* SnZn in C2/m: PBEsol (remark: doubtful) mean Fermi velocity 13.31 10⁵ m/s